Computed values

We ran PET-OMat-S (machine-learned potential) on Zr2CN (P4/mmm) and found that its cell volume per atom is 12.6 Å³ per atom.
When AlScInN$_{3}$ (#8) is calculated with GGA-PBEsol, the cell volume per atom is 13.3 Å³ per atom.
We ran BLYP on the (010) surface of Mo2C (Pbcn) (6.1 Å film) and found that its density of states within about 0.2 eV of the Fermi energy is 0.809 states/eV per atom.
When Ge$_{5}$Si$_{3}$C$_{2}$ (#8) is calculated with PET-MAD-S 1.6 (machine-learned potential), the bulk elastic modulus is 106 GPa.
When a (11-20) film of AlBN$_{2}$ (film thickness ~7 Å, {110}-oriented with respect to the parent cubic axes, As in place of the outermost Al) is calculated with DFT-LDA, the EA is 3.73 eV.
We ran GGA-PBE on VLi$_{6}$Cl$_{8}$ Suzuki phase and found that its max. atomic spin moment m$_{s}$ is 2.529 μB.
We ran PBE+D3(BJ) on a sheet of PtHfS$_{4}$ (#10) (1 ML) and found that its cleavage energy is 0.45 J/m2.
We ran HSE on ZnMgO$_{2}$ (#123) and found that its computed VBM–CBM gap is 3.22 eV. Experiment gives Mg0.5Zn0.5O (alloy) a band gap of 4.5 eV (film, metastable solid solution).